formula	system	method	remark	(+1/0) charge transition level above the Si VBM [eV]	(0/-1) charge transition level above the Si VBM [eV]
regular Si-Si bond with added F near the interface of nitrided SiO2 on Si(001)	1.2 Å from interface 1 on the Si side	TASK	one site in one model; a metastable level in HSE06; the defect moves or rebonds away from this site; the same calculation in HSE06 missed its lab check	0.59	0.59